Calculations on potassium gold germanide (K₄Au₇Ge₂) (R3̄m) with r²SCAN yield a magnetic moment of 0.00 μB/atom. Calculations on BaPd2Al3 (Cmcm) with r²SCAN+rVV10 yield a magnetic moment of 0.00 μB/atom. With r²SCAN+rVV10, we obtain for cadmium beryllium sulfide (CdBeS₂) (I4̄2d) a volumetric mass density of 4.09 g/cm³, an energy relative to competing phases of 29 meV/atom and a cohesive energy of the solid of 3.82 eV atom⁻¹. With r²SCAN, we obtain for cadmium titanium oxide (Cd₂TiO₄) (Pbam) a volumetric mass density of 6.70 g/cm³, an energy relative to competing phases of 50 meV/atom and a cohesive energy of the solid of 4.73 eV atom⁻¹. Calculations on the (103) face of thallium thorium nitride (TlThN) (P4/nmm) with r²SCAN yield an E_surf of 0.87 J/m2. Experimentally, YVO4 (I41/amd) has a refractive index of 1.97 (at 800 nm) and a size of the birefringence of 0.23 (tetragonal, single crystal, at 589 nm). Calculations on YVO4 (I41/amd) (gap: HSE06, wavelength: 589, thickness: 500) with r²SCAN with independent particles and HSE06's gap, at long wavelengths yield a static refractive index in the independent-particle approximation of 2.03 and a static birefringence Δn (IPA) of 0.167. With r²SCAN+rVV10, we obtain for antiperovskite Sc3AlC (Pm-3m) (species: O2) an energy released on O₂ uptake of 12.68 eV per molecule and a relative mass taken up as O₂ in the first step of 13.8 %. With PBEsol, we obtain for the (011) face of hafnium titanium nitride (HfTi₂N₄) (Cmcm) a WF of 5.55 eV. With r²SCAN, we obtain for the (112) surface of AgReO4 (I41/a) (remark: on (112), next to Ag and O) a kinetic barrier to dissociation of surface-bound H₂ with the r2SCAN meta-GGA of 1.14 eV, a r2SCAN E_act for surface dissociation of H₂ (gas-phase initial state) of 0.989 eV and an E_TS(H₂ dissociation, r²SCAN) of 0.99 eV. Calculations on Ni(SCN)₂ (nickel dithiocyanate) (C2/m) with r²SCAN+rVV10 yield an exfoliation energy normalised by in-plane area of 15.3 meV Å⁻² and an exfoliation energy without dispersion correction of 3.58 meV Å⁻². With spin-polarised G0W0@r²SCAN (with r²SCAN+U's spin-orbit coupling added), we obtain for yttrium molybdenum oxide (YMoO₃) (Pnma) (start: r²SCAN) a G0W0 quasiparticle band gap including spin-orbit coupling (r2SCAN starting point) of 2.42 eV, an energy separation between spin-up and spin-down conduction band minima from single-shot GW on r2SCAN with SOC of 0.00 eV and an energy of the lowest unoccupied d level above the conduction band minimum (G0W0 on r2SCAN, with SOC) of 0.00 eV. With r²SCAN, we obtain for AgHgS (P21/c) a shear modulus of 6 GPa and an elastic modulus of 17 GPa.